## tetragonal Sr3AlNbO7 (I4mm, no. 107)
MACE-MPA-0 (machine-learned potential) results
volume: 14 Å³/atom

## hexagonal WNbS4 (P-6m2, no. 187)
PBE+D3(BJ) results
density: 6.234 g/cm³
mean distance to the nearest neighbour: 2.435 Å
lattice constant a: 3.223 Å
lattice constant c: 11.99 Å
mean distance from the Nb site to its 6 nearest neighbours: 2.448 Å